Simulation summary

intermetallic TaIrCo4 (space group F-43m, No. 216) by HSE06 => largest spin moment on one atom 2.143 μB
MgSnSb2 (space group I-42d), In substituting for Mg, 1 in 10 by r2SCAN => lattice constant a 6.571 Å, lattice constant c 13.00 Å, mean distance from the doped site to its 4 nearest neighbours 2.862 Å, change in volume per atom 0.927 %